Calculated properties

| Formula | System | Method | Remark | Result |
|---|---|---|---|---|
| a single Pt adatom on bare AlN(10-10) | unreacted with the surface | HSE06+D3(BJ)//r²SCAN+rVV10 | the same calculation in r2SCAN+rVV10 missed its lab check | adatom binding energy E_b, free-atom reference (positive = bound) 4.06 eV |
| amorphous In-Ga-Zn oxide (In:Ga:Zn = 1:3:6) | O atom (bonded to 1 In, 1 Ga and 2 Zn; 3.53 Å from the defect) at interstitial H (charge -1; as H on metal; nearest metals Zn at 1.6 Å, Zn at 1.7 Å, Ga at 2.3 Å, Zn at 2.8 Å and In at 3.1 Å) | LAK on r²SCAN geometries | such values missed their lab check; a learned potential made the glass; usually not the lowest form at this charge; the sign means little, as η is near 1 | oxygen-17 quadrupolar coupling C_Q 2.59 MHz |